First-principles data

r²SCAN+D3(BJ) gives hexagonal AlNbSe2Te2 (No. 187) a ρ_calc of 6.149 g/cm^3, a mean nearest-neighbor separation of 2.684 angstrom, a lattice parameter a of 3.642 angstrom, a cell length c of 12.53 angstrom and a mean bond length between the Al site and its 6 nearest neighbours of 2.578 angstrom.
GGA-PBE gives defect chalcopyrite HgGa2S4 (I-4) a ρ_calc of 4.689 g/cm^3, a mean nearest-neighbor separation of 2.352 angstrom, a lattice parameter a of 5.645 angstrom, a cell length c of 10.41 angstrom and a mean bond length between the S site and its 3 nearest neighbours of 2.405 angstrom. In the lab, HgGa2S4 (I-4) shows a density of 4.9 g/cm³ and a = 5.507, c = 10.23 Å (tetragonal).
rev-vdW-DF2 gives trigonal InBN2 (No. 156) a ρ_calc of 6.390 g/cm^3, a mean nearest-neighbor separation of 1.868 angstrom, a lattice parameter a of 2.976 angstrom, a cell length c of 10.41 angstrom and an average first-shell bond length around the In site of 2.096 angstrom.
GGA-PBE predicts that cubic cesium cadmium chloride (under biaxial strain of +3% in the (001) plane) has a ρ_calc of 3.720 g/cm^3, a mean nearest-neighbor separation of 2.898 angstrom, a minimum first-shell distance around Cl of 2.610 angstrom, a d_max from Cl to its first coordination shell of 2.742 angstrom and a lattice strain perpendicular to the (001) planes of -1.973 %. Experiment gives unstrained CsCdCl3 (P63/mmc) a density of 3.96 g/cm³ (single crystal, measured density).